Computed values

Crystal & Case & Method & Remark & Binding energy E_b of the hafnium 4f7/2 level with respect to the vacuum level of the surface without adsorbates (calibrated to one measured line) [eV] \\
\hline
fluorinated m-HfO2(001) with 7.6 bridging F/nm² & surface Hf atom (bonded to 4 O and 2 F, and to F of the adsorbate; 1.5 Å below the adsorbate-free surface's top heavy atom) beside reacted NF3 (split into NO (with O from the slab, with no bond to the surface) and 3 × F (on Hf)), at a coverage of 0.95/nm² & HSE06 ΔSCF on r²SCAN+rVV10 geometries & its lab check passed, but had no case like this; one of several forms of this termination; the surface is metastable, as it has a lower form; its calibration, in a metal, may not carry over; other products may be lower; less sure for a transition metal in a compound & 23.65 \\